[r²SCAN+rVV10] adsorbate-free Mo(110), surface Mo atom (bonded to 10 Mo, and to Cl of the adsorbate; 0.1 Å above the adsorbate-free surface's top heavy atom; one of 5 alike) beside the adsorbed product of the step TaCl5 → TaCl4* + Cl*, coverage 0.89 per nm² (remark: the product may have lower forms): shortest bond length Mo-Mo = 2.63 Å, longest bond length Mo-Mo = 3.18 Å, bond length Mo-Cl (to the adsorbate) = 2.74 Å